| Crystal | System | Method | Remark | Result |
|---|---|---|---|---|
| WOI₃* → WI₃* + O* on W(110) | - | harmonic transition-state theory on optB88-vdW//rev-vdW-DF2 | the same calculation in rev-vdW-DF2 missed its lab check on barriers; further bonds break past the saddle | log10(k1/s⁻¹), forward step, T = 200 °C 10.7; log10(k1/s⁻¹), forward step, T = 300 °C 11.1; log10(k1/s⁻¹), forward step, T = 400 °C 11.3 |
| α-cristobalite SiO2(101) with 4.9 single silanols per nm² | etch step (*O)3SiBr + HF(g) → (*O)3SiF + HBr(g) (HF replacing Br), 1.63 nm² cell | RPBE//r2SCAN+rVV10 | not checked against measurements | ΔE_ads prior to reaction (< 0 when bound) -0.31 eV |